Calculated properties

[r2SCAN] SnGe7 (Amm2), neutral Sn vacancy, 32-atom cell: density of states within about 0.4 eV of the Fermi level = 0.165 states/eV per atom
[PBEsol] InGaO3 (R-3, #148): static dielectric constant = 14.1
[rigid-ion Morse (force field)] calcium orthostannate (010) (Pbam, #55), 14.5 Å film: surface energy = 1.50 J/m²
[SevenNet-l3i5 (machine-learned potential)] NaBiTe2 (R-3m, #166): formation energy = -0.55 eV per atom
[PBE+D3(BJ)] GeAsSe, neutral arsenic vacancy (V(As)) in a sheet, 24-atom cell (remark: doubtful): work function = 4.46 eV
[LDA] L12 PtNi3 (Pm-3m), (111) surface, 6.2 Å film: work function = 5.48 eV
[rev-vdW-DF2] CrMnP2S6 (C2, #5): volume = 18.9 Å³ per atom
[PBEsol] ZrTiN2 (11-20) (P-6m2, #187), 9.1 Å film: density of states within about 0.2 eV of the Fermi level = 0.538 states/eV per atom